Calculated properties

| formula | space group | system | theory | remark | result |
|---|---|---|---|---|---|
| α-GaN | - | complex of the Ga vacancy and a substitutional As impurity at the N site, net spin 1 μB at charge -2 and 0 μB at charge -3 | HSE06 hybrid DFT | such values missed their lab check | full width at half maximum of the emission band at 0 K for hole capture at charge -3 0.36 eV |
| zinc-blende InP | #216 | P vacancy, net spin 0 μB at charge +3 and 1 μB at charge +2 | r2SCAN meta-GGA | one charge is never the lowest (negative U); such values missed their lab check | 0 K emission peak width (FWHM) for capture of a CBM electron by the +3 charge state 0.15 eV |